DFT results

Within RPBE//rev-vdW-DF2, Co(CO) adsorbed on Si-terminated CoSi2(111) precovered with 16.1 Si per nm² (1.12 nm² cell) (remark: the same calculation in rev-vdW-DF2 missed its lab check on clean surfaces) is found to have a formation energy (against Co(s), CH4(g), H2O(g) and H2(g)) of 1.36 eV and a change in adsorption energy from the clean surface (positive if weaker) of 0.71 eV.
F on O's site in amorphous In-Ga-Zn oxide (In:Ga:Zn = 2:1:2) (at an O site originally bonded to Ga at 1.90 Å, Zn at 2.05 Å, Zn at 2.05 Å, Zn at 2.05 Å, Fermi level at the conduction band minimum, against ½F2 and ½O2) was studied in r2SCAN meta-GGA (remark: a learned potential made the glass; not checked against measurements; one site in one model; in a larger cell the conduction band may take its electrons; includes a lasting rearrangement of the glass), where its formation energy (charge -1) equals 1.24 eV.
interstitial H near the interface of Hf0.5Zr0.5O2/SiO2 on Si(001) (1.0 Å into the Si from interface 1, the upper (001) face of Si against SiO2, bonded to 2 Si at charge +1, bonded to 1 Si at charge -1, Fermi level at the VBM of Si, against H2 molecules) was studied in HSE06 hybrid DFT (remark: one site in one model; not checked against measurements), where its formation energy (charge +1) equals 0.52 eV.
Within r²SCAN+rVV10//rev-vdW-DF2, IrCp(CO) adsorbed on Ir(211) (remark: the same calculation in rev-vdW-DF2 missed its lab check) is found to have a formation energy (against Ir(s), CH4(g), H2O(g) and H2(g)) of 4.89 eV.
CH3C(CH2)(CH3)N adsorbed on Si-terminated tetragonal WSi2(112) was studied in RPBE//rev-vdW-DF2 (remark: the same calculation in rev-vdW-DF2 missed its lab check), where its formation energy (against CH4(g), NH3(g) and H2(g)) equals 3.66 eV.
Within HSE06 hybrid DFT, hydrogen interstitial near the heterointerface of an amorphous SiO2 film on amorphous InGaZnO4 (0.6 Å into the amorphous SiO2 from interface 2, bonded to 1 O at charge +1, bonded to 1 Si at charge -1, Fermi level at the VBM of amorphous InGaZnO4, against H2 molecules) (remark: one site in one model; not checked against measurements) is found to have a formation energy (charge +1) of -3.08 eV.
substitutional F at the O site in a-InGaZnO with In:Ga:Zn = 1:2:1 (at an O site originally bonded to Ga at 1.82 Å, Ga at 1.85 Å, Ga at 2.09 Å, Fermi level at the conduction band minimum, against ½F2 and ½O2) was studied in DD-PBE0 (remark: a learned potential made the glass; not checked against measurements; one site in one model; the ion has left its site, so it's more like an interstitial near a neutral vacancy), where its formation energy (charge -1) equals -0.55 eV.
Within optB88-vdW//rev-vdW-DF2, Pt(MeCp)(CH3) adsorbed on Pt(111) (remark: the same calculation in rev-vdW-DF2 missed its lab check) is found to have a formation energy (against Pt(s), CH4(g) and H2(g)) of 5.63 eV.
Within DD-PBE0, an O vacancy holding one H in amorphous In-Zn oxide (In:Zn = 1:3) (mean over sites, Fermi level at the conduction band minimum, against ½O2 and ½H2) (remark: a learned potential made the glass; not checked against measurements) is found to have a formation energy (charge +1) of 3.17 eV.
the CHCHC(CCH)CHC adsorbate on Ru(10-15) was studied in RPBE//rev-vdW-DF2 (remark: the same calculation in rev-vdW-DF2 missed its lab check), where its formation energy (against CH4(g) and H2(g)) equals 8.90 eV.
Within RPBE//rev-vdW-DF2, BO adsorbed on Al-terminated RuAl(100) (remark: the same calculation in rev-vdW-DF2 missed its lab check) is found to have a formation energy (against BH3(g), H2O(g) and H2(g)) of -1.45 eV.
the AlHI adsorbate on Mo(110) was studied in rev-vdW-DF2 (remark: this method missed its lab check; an adsorbate has partly split; some starts fell apart, so it may be short-lived), where its formation energy (against Al(s) and HI(g)) equals -3.17 eV.
Within HSE06 (relaxed in HSE06), an interstitial N2 molecule in amorphous In-Ga-Zn oxide (In:Ga:Zn = 1:1:2) (at a site beside a void where it rests at charge 0 as an N2 molecule, with N bonded to no metal, and N bonded to no metal, Fermi level at the conduction band minimum, against N2 gas) (remark: a learned potential made the glass; not checked against measurements; without dispersion; one site in one model) is found to have a formation energy (charge 0) of 0.67 eV.
BC/Mo3Si(110) (Si-terminated) was studied in RPBE//rev-vdW-DF2 (remark: the same calculation in rev-vdW-DF2 missed its lab check), where its formation energy (against BH3(g), CH4(g) and H2(g)) equals 1.32 eV.
Within HSE06 hybrid DFT, interstitial O2 in an amorphous In–Ga–Zn oxide with atomic ratio In:Ga:Zn = 1:3:6 (at a site beside a void where it rests at charge 0 as a triplet O2 molecule, with O bonded to no metal, and O bonded to no metal, Fermi level at the conduction band minimum, against O2 gas) (remark: a learned potential made the glass; not checked against measurements, and a related check on crystals missed; without dispersion; one site in one model) is found to have a formation energy (charge 0) of 1.01 eV.
the W atom adsorbed on the (310) surface of bcc W (ideal cut) was studied in r2SCAN meta-GGA (remark: not checked against measurements), where its formation energy (against the bulk) equals 0.32 eV.
Ta(CH3)I4/Al3Ta(110) (Al-terminated) was studied in rev-vdW-DF2 (remark: this method missed its lab check), where its formation energy (against Ta(s), CH4(g), HI(g) and H2(g)) equals -4.29 eV.
Within r²SCAN+rVV10//rev-vdW-DF2, the CCHCHCO adsorbate on Ni(111) (remark: the same calculation in rev-vdW-DF2 missed its lab check) is found to have a formation energy (against CH4(g), H2O(g) and H2(g)) of 5.72 eV.
Within DD-PBE0, substitutional N at the O site in a-InGaZnO with In:Ga:Zn = 1:3:2 (at an O site originally bonded to Ga at 1.85 Å, In at 2.09 Å, In at 2.09 Å, Fermi level at the conduction band minimum, against ½N2 and ½O2) (remark: a learned potential made the glass; not checked against measurements, and a related check on crystals missed; a single hole may be bound too weakly; one site in one model) is found to have a formation energy (charge 0) of 4.75 eV.
CH3C(CH3)NCHC/NiSi2(111) (Si-terminated) was studied in r²SCAN+rVV10//rev-vdW-DF2 (remark: the same calculation in rev-vdW-DF2 missed its lab check), where its formation energy (against CH4(g), NH3(g) and H2(g)) equals 6.46 eV.
V_O–H complex with a single H in low-density a-InGaZnO4 (density 5.24 g/cm³) (mean over 4 sites with 1 In + 1 Ga + 1 Zn around the site, Fermi level at the conduction band minimum, against ½O2 and ½H2) was studied in HSE06 hybrid DFT (remark: a learned potential made the glass; not checked against measurements), where its formation energy (charge +1) equals 3.37 eV.
Within DD-PBE0, O interstitial in amorphous In-Ga-Zn-O (In:Ga:Zn = 4:1:1) (at a site where it rests at charge 0 as a peroxide ion, with O bonded to Zn at 2.04 Å, In at 2.20 Å, In at 2.46 Å, and O bonded to In at 2.10 Å, In at 2.35 Å, Fermi level at the conduction band minimum, against ½O2) (remark: a learned potential made the glass; not checked against measurements, and a related check on crystals missed; a single hole may be bound too weakly; one site in one model) is found to have a formation energy (charge -1) of 0.44 eV.
Within RPBE//rev-vdW-DF2, Rh(C2H5) on the Al/Rh-terminated (110) surface of RhAl (remark: the same calculation in rev-vdW-DF2 missed its lab check) is found to have a formation energy (against Rh(s), CH4(g) and H2(g)) of 2.22 eV.
Ta(N(CH3)2)4(NH2) adsorbed on N-terminated ε-TaN(10-11) was studied in RPBE//rev-vdW-DF2 (remark: the same calculation in rev-vdW-DF2 missed its lab check; some starts fell apart, so it may be short-lived), where its formation energy (against Ta(s), CH4(g), NH3(g) and H2(g)) equals 8.16 eV.
the molecular O2 interstitial defect in amorphous InGaO (In/Ga = 2/1) (at a site beside a void where it rests at charge 0 as a triplet O2 molecule, with O bonded to In at 2.62 Å, and O bonded to no metal, Fermi level at the conduction band minimum, against O2 gas) was studied in HSE06 hybrid DFT (remark: a learned potential made the glass; not checked against measurements, and a related check on crystals missed; without dispersion; one site in one model), where its formation energy (charge 0) equals 1.45 eV, its formation energy (charge -1) equals 0.91 eV and its formation energy (charge -2) equals 0.69 eV.
the peroxide state of self-trapped holes (charge +2) in amorphous In-Zn oxide with cation ratio In:Zn = 1:1 (on atoms within a few Å of an O site at the top of the valence band, originally bonded to Zn at 1.91 Å, Zn at 1.95 Å, In at 2.09 Å, Fermi level at the conduction band minimum, against the perfect film) was studied in HISS (remark: a learned potential made the glass; not checked against measurements, and a related check on crystals missed; one site in one model), where its formation energy (charge +2) equals 3.65 eV.
CCO adsorbed on the Rh(111) surface precovered with 7.9 × 10^14 O atoms/cm² (1.01 nm² cell) was studied in RPBE//rev-vdW-DF2 (remark: the same calculation in rev-vdW-DF2 missed its lab check on clean surfaces; the layer rearranges into a higher form than its reference, and a lower one may exist; the search may have missed a lower arrangement of the layer), where its formation energy (against CH4(g), H2O(g) and H2(g)) equals 4.61 eV and its change in adsorption energy from the clean surface (positive if weaker) equals 1.17 eV.
Within optB88-vdW//rev-vdW-DF2, CH2N/Mo5Si3(110) (Si-terminated) (remark: the same calculation in rev-vdW-DF2 missed its lab check) is found to have a formation energy (against CH4(g), NH3(g) and H2(g)) of 0.56 eV.
A neutral Ta vacancy in TaSi2 (P6222) was studied in PBEsol on r²SCAN geometries (remark: not checked against measurements), where its formation energy (against bulk Ta) equals 3.29 eV.
atomic Co adsorbed on Al/Co-terminated CoAl(110) was studied in rev-vdW-DF2 (remark: this method missed its lab check; the program warned about an electronic state), where its formation energy (against Co(s)) equals 0.96 eV.
CH3CH2C/Al3Ti(110) (Al-terminated) was studied in rev-vdW-DF2 (remark: this method missed its lab check), where its formation energy (against CH4(g) and H2(g)) equals 2.42 eV.
Within optB88-vdW//rev-vdW-DF2, Ti(HN(CH3)2)CpN adsorbed on N/Ti-terminated TiN(100) (remark: the same calculation in rev-vdW-DF2 missed its lab check) is found to have a formation energy (against Ti(s), CH4(g), NH3(g) and H2(g)) of 4.73 eV.